At the r2SCAN level, Cd2 Mg1 O4 Zn1 (space group Pm, monoclinic) shows a hole eff. mass (directional harmonic avg.) of 0.594 m_0.

According to PBEsol, rhombohedral GeTe (biaxially strained by +1.5% in the (0001) plane, cell otherwise fixed) has a hole eff. mass (directional harmonic avg.) of 0.168 m_0, an E<sub>strain</sub> of 4.241 meV atom⁻¹ and an average in-plane normal stress (+ tensile, − compressive) of 1.759 GPa. When GeTe (R3m) is measured, the hole mass is 0.3 m_e (2e+20 carriers per cm³, density-of-states).

At the r2SCAN level, Y2TaAsO8 (space group Cm) (remark: doubtful) shows a hole eff. mass (directional harmonic avg.) of 3.129 m_0.

At the r2SCAN level, Si3GeO8 (space group Pmmm) (+1.5% uniaxial strain along [100]) shows a hole eff. mass (directional harmonic avg.) of 1.245 m_0, an E<sub>strain</sub> of 3.141 meV atom⁻¹ and a uniaxial stress (+ tensile, − compressive) of 8.467 GPa.